EuScO3 (Pnma)
functional: PBEsol
Hubbard-I promotion energy of an f electron into empty conduction states: 8.5 eV